Computed values

When Al3AsSb2 (P3m1, no. 156) is calculated with MS0, the directionally averaged hole effective mass (harmonic mean) is 0.237 m_0. When Sn4S6SeTe (R3m, no. 160) is calculated with r2SCAN meta-GGA, the a-axis lattice constant is 7.660 angstrom, the c lattice constant is 18.03 angstrom, the ρ_calc is 4.751 g/cc and the average nearest-neighbor distance is 2.623 angstrom. We ran SOGGA on WAl5 (R32) and found that its electronic DOS in a window of about ±0.2 eV centered on the Fermi energy is 0.262 states/eV per atom. We ran HSE06 hybrid DFT on NbSbP2O10 (P4mm, no. 99) (+0.8% equibiaxial strain in (001)) and found that its theoretical energy band gap is 3.13 eV. When Ba2LaNbO6 (I4/m, no. 87) is calculated with BEEF-vdW, the formation enthalpy is -3.14 eV atom⁻¹. We ran r2SCAN meta-GGA on ZnHgSSe (Cc, no. 9) and found that its atomic volume is 24.1 A^3/atom. We ran DFT-LDA on Al4AsSbBi2 (P2/m, no. 10) and found that its atomic volume is 22.5 A^3/atom. When ScRhNiZn (F-43m, no. 216) is calculated with HSE06 hybrid DFT, the atomic volume is 14.2 A^3/atom. We ran HSE06 hybrid DFT on CuAgBi (P6_3mc, no. 186) (with the lattice vectors of CuInBi) (remark: without LO-TO splitting) and found that its top zone-centre optical mode is 174 cm^-1. When Ti3MoAl4 (C2, no. 5) is calculated with r2SCAN meta-GGA, the ⟨d⟩ from the Mo site to its 12 NNs is 2.833 angstrom. When Pt8Cu (I4/mmm, no. 139) is calculated with DFT (PBEsol), the lowest q = 0 optical phonon frequency ν_opt (minus sign if imaginary) is 97.38 cm^-1. We ran DFT (PBEsol) on CsAcSeTe (R3m, no. 160) (-2.4% strain along [0001], no Poisson relaxation) and found that its E(ε) − E(0) is 3.382 meV/atom and its uniaxial stress σ (positive in tension) is -1.126 GPa.